Computed values

At the harmonic transition-state theory on r2SCAN+rVV10//rev-vdW-DF2 level, the decomposition of surface-bound NH3 to surface-bound NH2 and hydrogen adatom on Ru(10-15) (remark: the same calculation in rev-vdW-DF2 missed its lab check on barriers) shows a log₁₀ of the forward rate constant k_f (s⁻¹) at 200 °C of 4.7, a log₁₀ of the forward rate constant k_f (s⁻¹) at 300 °C of 6.0, a log₁₀ of the forward rate constant k_f (s⁻¹) at 400 °C of 6.9, a log10 of the site-normalized backward rate constant in s⁻¹ at unit coverages, 300 °C of 0.0 and a log₁₀ of the surface reaction probability per collision from the gas phase at 300 °C of 0.0.

At the harmonic transition-state theory on optB88-vdW//rev-vdW-DF2 level, SiC* → C* + Si* on Mo(110) (remark: the same calculation in rev-vdW-DF2 missed its lab check on barriers) shows a log₁₀ of the forward rate constant k_f (s⁻¹) at 200 °C of 9.7, a log₁₀ of the forward rate constant k_f (s⁻¹) at 300 °C of 10.3, a log₁₀ of the forward rate constant k_f (s⁻¹) at 400 °C of 10.7 and a log10 of the site-normalized backward rate constant in s⁻¹ at unit coverages, 300 °C of 7.5.

According to harmonic transition-state theory on optB88-vdW//rev-vdW-DF2, the reaction Ti(CH3CH(CH3)O)4(NH)* → Ti(CH3CH(CH3)O)3(NH)* + CH3CH(CH3)O* on N/Ti-terminated TiN(100) (remark: the same calculation in rev-vdW-DF2 missed its lab check on barriers) has a log₁₀ of the forward rate constant k_f (s⁻¹) at 200 °C of 2.3, a log₁₀ of the forward rate constant k_f (s⁻¹) at 300 °C of 4.2, a log₁₀ of the forward rate constant k_f (s⁻¹) at 400 °C of 5.5 and a log10 of the site-normalized backward rate constant in s⁻¹ at unit coverages, 300 °C of 3.8.

At the harmonic transition-state theory on rev-vdW-DF2 level, CHCHC* dissociation into CHC* and CH* on Ni(111) (remark: this method missed its lab check on barriers) shows a log₁₀ of the forward rate constant k_f (s⁻¹) at 200 °C of 3.9, a log₁₀ of the forward rate constant k_f (s⁻¹) at 300 °C of 5.5, a log₁₀ of the forward rate constant k_f (s⁻¹) at 400 °C of 6.7 and a log10 of the site-normalized backward rate constant in s⁻¹ at unit coverages, 300 °C of 4.2.

According to harmonic transition-state theory on r2SCAN+rVV10//rev-vdW-DF2, CH3OH* dissociation into CH3* and OH* on Ir(211) (remark: the same calculation in rev-vdW-DF2 missed its lab check on barriers) has a log₁₀ of the forward rate constant k_f (s⁻¹) at 200 °C of -3.5, a log₁₀ of the forward rate constant k_f (s⁻¹) at 300 °C of -0.6, a log₁₀ of the forward rate constant k_f (s⁻¹) at 400 °C of 1.4, a log10 of the site-normalized backward rate constant in s⁻¹ at unit coverages, 300 °C of -13.1 and a log₁₀ of the surface reaction probability per collision from the gas phase at 300 °C of -7.5.

According to harmonic transition-state theory on optB88-vdW//rev-vdW-DF2, the reaction O2* → 2 O* on Rh(111) precovered with 1.9 (EtCp) per nm² (1.57 nm² cell) (remark: the same calculation in rev-vdW-DF2 missed its lab check on clean surfaces' barriers) has a log₁₀ of the forward rate constant k_f (s⁻¹) at 200 °C of 12.6, a log₁₀ of the forward rate constant k_f (s⁻¹) at 300 °C of 12.6, a log₁₀ of the forward rate constant k_f (s⁻¹) at 400 °C of 12.7 and a log10 of the site-normalized backward rate constant in s⁻¹ at unit coverages, 300 °C of -7.5.

According to harmonic transition-state theory on optB88-vdW//rev-vdW-DF2, the reaction AlH(CH3)2I* → AlH(CH3)I* + CH3* on Al/Sc-terminated Al3Sc(111) (remark: the same calculation in rev-vdW-DF2 missed its lab check on barriers; only an estimate, as no saddle converged; further bonds break past the saddle) has a log₁₀ of the forward rate constant k_f (s⁻¹) at 200 °C of 2.5, a log₁₀ of the forward rate constant k_f (s⁻¹) at 300 °C of 4.4, a log₁₀ of the forward rate constant k_f (s⁻¹) at 400 °C of 5.7 and a log10 of the site-normalized backward rate constant in s⁻¹ at unit coverages, 300 °C of 4.8.

According to harmonic transition-state theory on RPBE//rev-vdW-DF2, H atom transfer from adsorbed CH3C(C)CH2 to the Al-terminated Al3Ta(110) surface, leaving CH2C(C)CH2* has a log₁₀ of the forward rate constant k_f (s⁻¹) at 200 °C of 0.3, a log₁₀ of the forward rate constant k_f (s⁻¹) at 300 °C of 2.6, a log₁₀ of the forward rate constant k_f (s⁻¹) at 400 °C of 4.1 and a log10 of the site-normalized backward rate constant in s⁻¹ at unit coverages, 300 °C of 6.5.

According to harmonic transition-state theory on optB88-vdW//rev-vdW-DF2, Al(C2H5)(acac)* decomposition to Al(C2H5)* and acac* over Al/Co-terminated CoAl(110) (acac: acetylacetonate) (remark: the same calculation in rev-vdW-DF2 missed its lab check on barriers; the program warned about an electronic state; the saddle has no imaginary mode on a rigid slab; DFT didn't follow the whole path) has a log₁₀ of the forward rate constant k_f (s⁻¹) at 200 °C of 4.2, a log₁₀ of the forward rate constant k_f (s⁻¹) at 300 °C of 5.8 and a log₁₀ of the forward rate constant k_f (s⁻¹) at 400 °C of 7.0.

At the harmonic transition-state theory on optB88-vdW//rev-vdW-DF2 level, the dissociation of adsorbed SiH into adsorbed H and Si on Si-terminated tetragonal MoSi2(112) (remark: the same calculation in rev-vdW-DF2 missed its lab check on barriers; the surface itself rearranges; the saddle is mainly another motion than the bond's breaking) shows a log₁₀ of the forward rate constant k_f (s⁻¹) at 200 °C of 8.6, a log₁₀ of the forward rate constant k_f (s⁻¹) at 300 °C of 9.4 and a log₁₀ of the forward rate constant k_f (s⁻¹) at 400 °C of 10.0.

At the harmonic transition-state theory on rev-vdW-DF2 level, splitting of chemisorbed CH2CHCH into adsorbed CHCHCH and a hydrogen adatom on Al-terminated θ-CuAl2(001) (remark: this method missed its lab check on barriers) shows a log₁₀ of the forward rate constant k_f (s⁻¹) at 200 °C of 2.8, a log₁₀ of the forward rate constant k_f (s⁻¹) at 300 °C of 4.6, a log₁₀ of the forward rate constant k_f (s⁻¹) at 400 °C of 5.9 and a log10 of the site-normalized backward rate constant in s⁻¹ at unit coverages, 300 °C of 6.0.

At the harmonic transition-state theory on r2SCAN+rVV10//rev-vdW-DF2 level, the reaction TiHF3* → TiF3* + H* on Al-terminated Al3Ti(110) (remark: the same calculation in rev-vdW-DF2 missed its lab check on barriers) shows a log₁₀ of the forward rate constant k_f (s⁻¹) at 200 °C of 4.2, a log₁₀ of the forward rate constant k_f (s⁻¹) at 300 °C of 5.8 and a log₁₀ of the forward rate constant k_f (s⁻¹) at 400 °C of 7.0.

According to harmonic transition-state theory on r2SCAN+rVV10//rev-vdW-DF2, the decomposition of surface-bound AlH3Br to surface-bound AlH2Br and hydrogen adatom on W(110) (remark: the same calculation in rev-vdW-DF2 missed its lab check on barriers) has a log₁₀ of the forward rate constant k_f (s⁻¹) at 200 °C of 13.0, a log₁₀ of the forward rate constant k_f (s⁻¹) at 300 °C of 13.0, a log₁₀ of the forward rate constant k_f (s⁻¹) at 400 °C of 13.0 and a log10 of the site-normalized backward rate constant in s⁻¹ at unit coverages, 300 °C of 10.0.

At the harmonic transition-state theory on r2SCAN+rVV10//rev-vdW-DF2 level, the reaction BH2OCH(CH2N(CH3)2)(CH3)* → dmap* + BH2* on Cu(111) (dmap: 1-dimethylamino-2-propoxide) (remark: the same calculation in rev-vdW-DF2 missed its lab check on barriers) shows a log₁₀ of the forward rate constant k_f (s⁻¹) at 200 °C of 1.7, a log₁₀ of the forward rate constant k_f (s⁻¹) at 300 °C of 3.7, a log₁₀ of the forward rate constant k_f (s⁻¹) at 400 °C of 5.0, a log10 of the site-normalized backward rate constant in s⁻¹ at unit coverages, 300 °C of 8.7 and a log₁₀ of the surface reaction probability per collision from the gas phase at 300 °C of -4.3.

According to harmonic transition-state theory on optB88-vdW//rev-vdW-DF2, the reaction C2H2* → 2 CH* on Al/Rh-terminated RhAl(110) (remark: the same calculation in rev-vdW-DF2 missed its lab check on barriers) has a log₁₀ of the forward rate constant k_f (s⁻¹) at 200 °C of -7.6, a log₁₀ of the forward rate constant k_f (s⁻¹) at 300 °C of -4.0, a log₁₀ of the forward rate constant k_f (s⁻¹) at 400 °C of -1.4, a log10 of the site-normalized backward rate constant in s⁻¹ at unit coverages, 300 °C of 6.4 and a log₁₀ of the surface reaction probability per collision from the gas phase at 300 °C of -1.7.

According to harmonic transition-state theory on rev-vdW-DF2, the reaction TiI4* + Si* → TiI3* + SiI* on Si-terminated C54-TiSi2(111) precovered with 8.8 Si per nm² (1.36 nm² cell) (remark: this method missed its lab check on clean surfaces' barriers; may be too fast, as any rise to the separated fragments isn't counted) has a 200 °C forward rate constant per site at unit coverages, log10(k/s⁻¹) of 8.7, a 300 °C forward rate constant per site at unit coverages, log10(k/s⁻¹) of 9.3 and a 400 °C forward rate constant per site at unit coverages, log10(k/s⁻¹) of 9.8.